First-principles data

Task: estimate the DFT (PBEsol) result for Se migration along the Σ5 (210)[001] symmetric tilt grain boundary in fcc Ag (remark: the same calculation in r2SCAN missed its lab check; may depend on the cell's width).
Answer: Se interstitial/interstitialcy migration energy, [001] direction 0.84 eV